{"compound": "amorphous InGaZnO4 of low density (5.53 g/cm³)", "system": "O atom (bonded to 2 Ga and 1 Zn; 2.00 Å from the defect) at interstitial H (charge +1; as a hydroxyl; nearest metals Zn at 2.3 Å, Zn at 2.4 Å, In at 2.5 Å, Ga at 2.7 Å and Ga at 3.4 Å)", "method": "HSE06 on r2SCAN geometries", "remark": "such values missed their lab check; a learned potential made the glass", "¹⁷O quadrupolar coupling constant C_Q [MHz]": 4.15}
{"compound": "model SiOCH: methylated a-SiO2, 2.8 Si-CH3 nm⁻², 1.4 OH nm⁻²", "system": "reaction CF3COOH → C2HO2F3(CH3)* (in which the surface's Si-C bond parts, with what it took from the surface in brackets), A = 1.45 nm², P = 10 Pa", "method": "transition-state theory on r2SCAN+rVV10", "remark": "this method missed its lab check on sticking probabilities; one patch of a glass that a learned potential made; the slab may have a lower form; with estimated vibrations", "lg(r_net / s⁻¹) per site, competing pathways excluded, T = 150 °C": -24.2, "lg(r_net / s⁻¹) per site, competing pathways excluded, T = 250 °C": -19.9, "lg(r_net / s⁻¹) per site, competing pathways excluded, T = 350 °C": -16.8, "lg(r_net / s⁻¹) per site, competing pathways excluded, T = 450 °C": -14.7}